Calculated properties

InAlP2 (P-4m2), under uniaxial strain of +0.5% in the [001] direction | PBEsol+D3(BJ) | V/N 22.6 Å^3/atom
perovskite-type LaRh3B, under uniaxial strain of +2.25% in the [001] direction, other dimensions fixed | DFT (PBEsol) | mean nearest-neighbour distance 2.296 Å | shortest B nearest-neighbour distance 2.112 Å | first-shell B bond distance (max.) 2.159 Å